r2SCAN gives an In atom (with a share of the trapped electrons; neighbours O at 2.14, 2.15, 2.19 and 2.23 Å; nearest metal In at 2.92 Å; 2.05 Å from the defect) at an O vacancy holding one H (charge -1; as H on metal; the missing O was bonded to 2 In and 2 Ga; nearest metals In at 1.6 Å, In at 2.1 Å, Ga at 2.2 Å, Ga at 2.3 Å and Zn at 3.4 Å) in amorphous 2:3:1 indium-gallium-zinc oxide (remark: not checked against measurements; a learned potential made the glass; metals trap two of the electrons, and in HSE06 such forms are almost never as stable as charge +1; without the cell's charged background, about 0.2 eV higher per unit of positive charge; with the core hole its sign may differ) an In 1s BE shift (initial state only) vs. mean In BE of the defect-free film of -0.05 eV and an In 1s binding energy shift in the initial-state approximation, relative to the same atom without the defect of -0.13 eV.

HSE06//r2SCAN+rVV10 gives the reaction 1/2 H2(g) → H(surface) on β-Si3N4(10-10) slab, initially unpassivated, carrying adsorbed hydrogen at an areal density of 1.5 atoms/nm² (1.32 nm² cell) (remark: not checked against measurements) an average ΔE of reaction over the coverage range from zero to the present coverage of -1.65 eV.

TASK on r2SCAN geometries gives InGaZnO4 (R3m) with La on 6.25% of the Zn sites (7.7×10²⁰ cm⁻³) (crystal with Ga and Zn in separate layers, periodic array of neutral dopants, at the undoped r2SCAN lattice, no spin-orbit coupling) (remark: not checked against measurements) an electron–dopant scattering potential (rms matrix element × cell volume) for states 0.60 Å⁻¹ apart and 1.09 eV from the band edge of 16 eV Å³.

RPBE//rev-vdW-DF2 predicts that the reaction AlClI* → AlI* + Cl* on Al-terminated Ni2Al3(10-11) has a forward activation barrier from the adsorbed reactant of 0.28 eV.

optB88-vdW on rev-vdW-DF2 geometries predicts that an ordered monolayer of the sulfonic acid C10H5F17O3S (R-SO3H → RSO3* + ½ H2, R = 1H,1H,2H,2H-perfluorodecyl) on pristine (100) facet of Cu (2.63 molecules per nm², 1 per cell) (remark: this kind of calculation missed its lab check; such changes were mostly too negative; noisy by about 0.05 eV) has a work function difference (coated minus uncoated) of 0.11 eV.

r2SCAN molecular dynamics predicts that the recoil ejection of HfCl from the surface of aminated monoclinic HfO2(001), with 3.8 bridging NH2 and 3.8 bridging OH per nm², then modified (added HCl: 1.9 per nm²) (kick along the outward normal to the group HfCl as a whole with ligands that it shared with its neighbours, which has 6 Hf-O and 1 Cl-Hf bonds to the surface and whose Hf lies 3.18 Å below the highest atom, 1.06 nm² cell at 0 K, one trajectory after a recoil of 25.11 eV) (remark: may be off, as the trajectory didn't conserve energy well) has a rise in potential energy 11.8 fs into the simulation of 2.36 eV, a rise in potential energy 22.3 fs into the simulation of 4.51 eV, a rise in potential energy 35.8 fs into the simulation of 6.57 eV, a rise in potential energy 49.3 fs into the simulation of 8.68 eV, a rise in potential energy 64.3 fs into the simulation of 10.74 eV and a rise in potential energy 82.3 fs into the simulation of 12.01 eV.

r2SCAN ΔSCF on r2SCAN+rVV10 geometries gives a surface Y atom (bonded to 5 O, and to O of the adsorbate; 1.2 Å below the adsorbate-free surface's top heavy atom; one of 2 alike) beside intact adsorbed HCOOH on clean bixbyite Y2O3(111) surface (coverage 0.52 per nm²) (remark: its lab check passed, but had no case like this; its calibration, in a metal, may not carry over; at best metastable, as a reacted form is lower; less sure for a transition metal in a compound) an E_B(Y 3d5/2) (adsorbate-free surface E_vac = 0, calibrated to one experimental line) of 160.97 eV.

PBEsol predicts that cubic V (space group Im-3m) (in tension along [100], other stresses relaxed) (remark: the same calculation in r2SCAN missed its lab check; in r2SCAN an instability sets in before the peak) has a theoretical tensile strength, taken at the first true-stress peak of 19.8 GPa.